(110)-stacked superlattice of perovskite-structured SrTiO3 and BaTiO3, 3 and 1 cation planes in turn, stress-free, space group Pm, pseudocubic axes a ≤ b, single domain at 0 K and fixed strain; r2SCAN+rVV10 with PBEsol's Born charges and ε∞ (remark: this method missed its lab check; functionals disagree on how polar it is; seems to include a switch that may be irreversible; the cell is polar, so this may be a frozen ferroelectric's response; omits the quantum motion that keeps real SrTiO3 non-polar); εr (E ⊥ layers, between ±1 MV/cm): 328; ΔP⊥ at an out-of-plane field of 1 MV/cm: 28.92 μC cm⁻²; energy storage density at 1 MV/cm perpendicular to the layers: 4.49 J/cm³
CaGeO3 perovskite, Pnma cell relaxed at zero pressure then held fixed, pseudocubic frame with a ≤ b ≤ c, single-domain state at 0 K; DFT (PBEsol) (remark: not checked against measurements); εr along a between E = −1 and +1 MV/cm: 20.0; induced dipole moment per unit volume along a at 1 MV/cm: 1.68 μC cm⁻²; a-axis stored energy density U at 1 MV/cm: 0.84 J/cm³
SrTiO3 perovskite, (110) film clamped to the lattice of SrNbO3, space group Cc, pseudocubic axes a ≤ b, single domain at 0 K and fixed strain; DFT-LDA (remark: the same calculation in r2SCAN+rVV10 missed its lab check; seems to include a switch that may be irreversible; the cell is polar, so this may be a frozen ferroelectric's response; its symmetry isn't settled; omits the quantum motion that keeps real SrTiO3 non-polar); effective dielectric constant perpendicular to the film plane over a ±1 MV/cm field range: 220; electric-field-induced polarisation normal to the film plane at 1 MV/cm: 19.43 μC cm⁻²; dielectric energy storage density under a field of 1 MV/cm perpendicular to the film: 3.76 J/cm³
superlattice built from repeated rutile TiO2/SnO2 (100) bilayers, 1 and 3 cation planes in turn, stress-free, space group P2, the ideal rutile cell's axes, single domain at 0 K and fixed strain; DFT (PBEsol) (remark: the same calculation in r2SCAN+rVV10 missed its lab check; undoped rutile TiO2 comes out much too soft); εr (E ⊥ layers, between ±1 MV/cm): 16.2; ΔP⊥ at an out-of-plane field of 1 MV/cm: 1.34 μC cm⁻²; energy storage density at 1 MV/cm perpendicular to the layers: 0.67 J/cm³
TiO2 (anatase, 8 f.u. cell, 1 Sn in place of Ti), (001) film at +2% biaxial strain, space group P2, the ideal anatase cell's axes a ≤ b, single domain at 0 K and fixed strain; DFT (PBEsol) (remark: the same calculation in r2SCAN+rVV10 missed its lab check; functionals disagree on whether it's polar; the cell is polar, so this may be a frozen ferroelectric's response); effective dielectric constant perpendicular to the film plane over a ±1 MV/cm field range: 29.4; electric-field-induced polarisation normal to the film plane at 1 MV/cm: 2.52 μC cm⁻²; dielectric energy storage density under a field of 1 MV/cm perpendicular to the film: 1.26 J/cm³
SrTiO3 perovskite, (001) film at +2% biaxial strain, space group Ima2, pseudocubic axes a ≤ b, single domain at 0 K and fixed strain; r2SCAN+rVV10 with PBEsol's Born charges and ε∞ (remark: this method missed its lab check; the cell is polar, so this may be a frozen ferroelectric's response; omits the quantum motion that keeps real SrTiO3 non-polar); effective dielectric constant perpendicular to the film plane over a ±1 MV/cm field range: 90.6; electric-field-induced polarisation normal to the film plane at 1 MV/cm: 7.93 μC cm⁻²; dielectric energy storage density under a field of 1 MV/cm perpendicular to the film: 3.81 J/cm³
anatase TiO2 co-doped with 1 Lu substituting for Ti and 1 interstitial H per 8 formula units, Cm symmetry, lowest in energy of the configurations tested, zero-stress cell, axes as in ideal anatase (a ≤ b), single domain at constant strain and 0 K; DFT (PBEsol) (remark: the same calculation in r2SCAN+rVV10 missed its lab check; the cell is polar, so this may be a frozen ferroelectric's response); b-axis relative permittivity between −1 and +1 MV/cm: 74.0; field-induced polarization at 1 MV/cm along the b axis, for the stiffer field polarity: 6.02 μC cm⁻²; b-axis energy storage density (ESD) at 1 MV/cm in the stiffer sense: 2.64 J/cm³; field-induced polarization at 1 MV/cm along b in the softer sense: 6.92 μC cm⁻²; energy-storage density W at E = 1 MV/cm (E ∥ b, softer polarity): 2.98 J/cm³
superlattice built from repeated rutile TiO2/SnO2 (001) bilayers, 1 and 1 cation planes in turn, stress-free, space group Cmm2, the ideal rutile cell's axes a ≤ b, single domain at 0 K and fixed strain; r2SCAN+rVV10 with PBEsol's Born charges and ε∞ (remark: this method missed its lab check; seems to include a switch that may be irreversible; the cell is polar, so this may be a frozen ferroelectric's response; undoped rutile TiO2 comes out much too soft); εr (E ⊥ layers, between ±1 MV/cm): 268; polarization induced by 1 MV/cm (normal to the layers, in the stiffer sense): 4.36 μC/cm²; energy density stored at 1 MV/cm (normal to the layers, in the stiffer sense): 2.07 J/cm³; polarization induced by 1 MV/cm (normal to the layers, in the softer sense): 42.93 μC/cm²; energy density stored at 1 MV/cm (normal to the layers, in the softer sense): 2.13 J/cm³
perovskite LaLuO3, (001) film at -1% biaxial strain, space group P21/m, pseudocubic axes a ≤ b, single domain at 0 K and fixed strain; r2SCAN+rVV10 with PBEsol's Born charges and ε∞ (remark: not checked against measurements); effective dielectric constant perpendicular to the film plane over a ±1 MV/cm field range: 29.2; electric-field-induced polarisation normal to the film plane at 1 MV/cm: 2.50 μC cm⁻²; dielectric energy storage density under a field of 1 MV/cm perpendicular to the film: 1.26 J/cm³
perovskite SrTiO3 with 1 In for Ti and 1 F for O in 8 formula units, lowest arrangement found, stress-free, space group P1, pseudocubic axes a ≤ b ≤ c, single domain at 0 K and fixed strain; DFT (PBEsol) (remark: the same calculation in r2SCAN+rVV10 missed its lab check; seems to include a switch that may be irreversible; the cell is polar, so this may be a frozen ferroelectric's response; omits the quantum motion that keeps real SrTiO3 non-polar); εr along a between E = −1 and +1 MV/cm: 207; electric-field-induced polarisation at 1 MV/cm along the stiffer of the ±a directions: 6.91 μC cm⁻²; stored energy density ∫E dP from 0 to 1 MV/cm along a, in the stiffer sense: 3.08 J/cm³; induced polarization along the a axis at 1 MV/cm for the softer field polarity: 29.53 μC cm⁻²; stored energy density at 1 MV/cm along a (softer field polarity): 4.98 J/cm³
perovskite (SrTiO3)_4 containing 1 substitutional Hf at Ti positions, (111) film at +2% biaxial strain, space group P1, pseudocubic axes a ≤ b ≤ c, single domain at 0 K and fixed strain; DFT (PBEsol) (remark: the same calculation in r2SCAN+rVV10 missed its lab check; for one orientation of the dopants; the cell is polar, so this may be a frozen ferroelectric's response; omits the quantum motion that keeps real SrTiO3 non-polar); effective dielectric constant perpendicular to the film plane over a ±1 MV/cm field range: 77.4; field-induced polarization perpendicular to the film at 1 MV/cm, for the stiffer field polarity: 6.41 μC cm⁻²; capacitive energy density at 1 MV/cm (E ⊥ film plane, stiffer bias direction): 3.19 J/cm³
rutile-structured TiO2 with Ti-site Zr substitution (1 in 8 f.u.), (110) film at +2% biaxial strain, space group Cm, the ideal rutile cell's axes a ≤ b, single domain at 0 K and fixed strain; r2SCAN+rVV10 with PBEsol's Born charges and ε∞ (remark: this method missed its lab check; functionals disagree on how polar it is; for one orientation of the dopants; the cell is polar, so this may be a frozen ferroelectric's response; its symmetry isn't settled; undoped rutile TiO2 comes out much too soft); effective dielectric constant perpendicular to the film plane over a ±1 MV/cm field range: 99.8; electric-field-induced polarisation normal to the film plane at 1 MV/cm: 8.75 μC cm⁻²; dielectric energy storage density under a field of 1 MV/cm perpendicular to the film: 4.20 J/cm³
rutile-type TiO2 with 1 Ta on the Ti sublattice and 1 N on the O sublattice per 16-formula-unit cell, energetically preferred among the configurations studied, no residual stress, space group No. 8 (Cm), a ≤ b (ideal rutile host axes), monodomain at 0 K with strain held fixed; DFT-LDA (remark: the same calculation in r2SCAN+rVV10 missed its lab check; functionals disagree on how polar it is; the cell is polar, so this may be a frozen ferroelectric's response; undoped rutile TiO2 comes out much too soft); εr along c between E = −1 and +1 MV/cm: 240; change in c-axis polarization on applying 1 MV/cm along c with the stiffer polarity: 20.73 μC cm⁻²; stored energy per unit volume at 1 MV/cm applied along c in the stiffer sense: 9.15 J/cm³; dielectric polarization induced by a c-axis bias of 1 MV/cm of the softer polarity: 21.62 μC cm⁻²; electrostatic energy density stored under a field of 1 MV/cm applied in the softer sense of the c axis: 9.61 J/cm³
anatase TiO2 with 1 Be for Ti and 2 Sb for Ti in 8 formula units, lowest arrangement found, stress-free, space group P1, the ideal anatase cell's axes a ≤ b, single domain at 0 K and fixed strain; DFT (PBEsol) (remark: the same calculation in r2SCAN+rVV10 missed its lab check); b-axis relative permittivity between −1 and +1 MV/cm: 45.1; field-induced polarization at 1 MV/cm along the b axis, for the stiffer field polarity: 3.48 μC cm⁻²; b-axis energy storage density (ESD) at 1 MV/cm in the stiffer sense: 1.65 J/cm³; field-induced polarization at 1 MV/cm along b in the softer sense: 4.33 μC cm⁻²; energy-storage density W at E = 1 MV/cm (E ∥ b, softer polarity): 2.15 J/cm³
rutile TiO2 with 1 Ge for Ti in 8 formula units, stress-free, space group C2/m, the ideal rutile cell's axes a ≤ b, single domain at 0 K and fixed strain; DFT (PBEsol) (remark: the same calculation in r2SCAN+rVV10 missed its lab check; undoped rutile TiO2 comes out much too soft); εr along c between E = −1 and +1 MV/cm: 171; c-axis induced polarization at E = 1 MV/cm: 15.01 μC cm⁻²; energy storage density at 1 MV/cm along c: 6.88 J/cm³
superlattice built from repeated rutile TiO2/SiO2 (101) bilayers, 1 and 3 cation planes in turn, stress-free, space group P21, the ideal rutile cell's axes, single domain at 0 K and fixed strain; r2SCAN+rVV10 with PBEsol's Born charges and ε∞ (remark: this method missed its lab check; functionals disagree on how polar it is; the cell is polar, so this may be a frozen ferroelectric's response; undoped rutile TiO2 comes out much too soft); εr (E ⊥ layers, between ±1 MV/cm): 19.0; ΔP⊥ at an out-of-plane field of 1 MV/cm: 1.59 μC cm⁻²; energy storage density at 1 MV/cm perpendicular to the layers: 0.80 J/cm³
TiO2 (anatase, 8 f.u. cell, 1 Hf in place of Ti), film orientation: (001), biaxial strain: 0%, space group: P-42m, axes: ideal anatase cell with a ≤ b, single domain, fixed strain, 0 K; r2SCAN+rVV10 with PBEsol's Born charges and ε∞ (remark: this method missed its lab check); effective dielectric constant perpendicular to the film plane over a ±1 MV/cm field range: 25.2; electric-field-induced polarisation normal to the film plane at 1 MV/cm: 2.14 μC cm⁻²; dielectric energy storage density under a field of 1 MV/cm perpendicular to the film: 1.07 J/cm³
superlattice built from repeated rutile TiO2/GeO2 (100) bilayers, 2 and 2 cation planes in turn, stress-free, space group Pmn21, the ideal rutile cell's axes, single domain at 0 K and fixed strain; r2SCAN+rVV10 with PBEsol's Born charges and ε∞ (remark: this method missed its lab check; undoped rutile TiO2 comes out much too soft); εr (E ⊥ layers, between ±1 MV/cm): 25.7; ΔP⊥ at an out-of-plane field of 1 MV/cm: 2.19 μC cm⁻²; energy storage density at 1 MV/cm perpendicular to the layers: 1.09 J/cm³
MgO:Be (rock salt, 2 Be_Mg in 16 f.u.), one quasi-random cell, (111) film at +2% biaxial strain, space group P1, pseudocubic axes a ≤ b ≤ c, single domain at 0 K and fixed strain; DFT (PBEsol) (remark: not checked against measurements; r2SCAN+rVV10 misses the rise in permittivity seen in real (Be,Mg)O films); effective dielectric constant perpendicular to the film plane over a ±1 MV/cm field range: 10.8; electric-field-induced polarisation normal to the film plane at 1 MV/cm: 0.87 μC cm⁻²; dielectric energy storage density under a field of 1 MV/cm perpendicular to the film: 0.43 J/cm³
perovskite SrTiO3 with 2 interstitial H and 1 Sr vacancy in 8 formula units, lowest arrangement found, stress-free, space group Pm, pseudocubic axes a ≤ b ≤ c, single domain at 0 K and fixed strain; r2SCAN+rVV10 with PBEsol's Born charges and ε∞ (remark: this method missed its lab check; the cell is polar, so this may be a frozen ferroelectric's response; omits the quantum motion that keeps real SrTiO3 non-polar); b-axis relative permittivity between −1 and +1 MV/cm: 103; induced dipole moment per unit volume along b in a 1 MV/cm field: 9.04 μC cm⁻²; dielectric energy density at an applied field of 1 MV/cm in the b direction: 3.60 J/cm³
BaTiO3 perovskite, single-domain R3m phase at 0 K, strain fixed at the stress-free geometry, pseudocubic a ≤ b ≤ c; DFT (PBEsol) (remark: the same calculation in r2SCAN+rVV10 missed its lab check; the cell is polar, so this may be a frozen ferroelectric's response); b-axis relative permittivity between −1 and +1 MV/cm: 66.4; field-induced polarization at 1 MV/cm along the b axis, for the stiffer field polarity: 4.20 μC cm⁻²; b-axis energy storage density (ESD) at 1 MV/cm in the stiffer sense: 2.00 J/cm³; field-induced polarization at 1 MV/cm along b in the softer sense: 7.39 μC cm⁻²; energy-storage density W at E = 1 MV/cm (E ∥ b, softer polarity): 4.32 J/cm³
perovskite-phase BaTiO3 with Ga occupying 1 of the Ti sites and F occupying 1 of the O sites in 8 formula units, minimum-energy arrangement among those tried, cell and ions relaxed to zero stress, Cm, pseudocubic directions a ≤ b ≤ c, single-domain state, fixed cell, 0 K; DFT-LDA (remark: the same calculation in r2SCAN+rVV10 missed its lab check; seems to include a switch that may be irreversible; the cell is polar, so this may be a frozen ferroelectric's response); b-axis relative permittivity between −1 and +1 MV/cm: 157; field-induced polarization at 1 MV/cm along the b axis, for the stiffer field polarity: 9.90 μC cm⁻²; b-axis energy storage density (ESD) at 1 MV/cm in the stiffer sense: 3.64 J/cm³; field-induced polarization at 1 MV/cm along b in the softer sense: 17.71 μC cm⁻²; energy-storage density W at E = 1 MV/cm (E ∥ b, softer polarity): 3.76 J/cm³
rutile TiO2 supercell (8 formula units) containing 1 oxygen vacancy and 2 Al substituting for Ti, configuration: lowest energy found, film: (001) pseudomorphic on RuO2, space group: Cm, axes: ideal rutile with a ≤ b, single domain, 0 K, fixed strain; DFT-LDA (remark: the same calculation in r2SCAN+rVV10 missed its lab check; undoped rutile TiO2 comes out much too soft); effective dielectric constant perpendicular to the film plane over a ±1 MV/cm field range: 62.7; field-induced polarization perpendicular to the film at 1 MV/cm, for the stiffer field polarity: 5.27 μC cm⁻²; capacitive energy density at 1 MV/cm (E ⊥ film plane, stiffer bias direction): 2.57 J/cm³
(110)-stacked superlattice of perovskite-structured SrTiO3 and CaZrO3, 1 and 1 cation planes in turn, stress-free, space group Ccc2, pseudocubic axes a ≤ b, single domain at 0 K and fixed strain; r2SCAN+rVV10 with PBEsol's Born charges and ε∞ (remark: this method missed its lab check; the cell is polar, so this may be a frozen ferroelectric's response; omits the quantum motion that keeps real SrTiO3 non-polar); εr (E ⊥ layers, between ±1 MV/cm): 48.4; ΔP⊥ at an out-of-plane field of 1 MV/cm: 4.19 μC cm⁻²; energy storage density at 1 MV/cm perpendicular to the layers: 2.09 J/cm³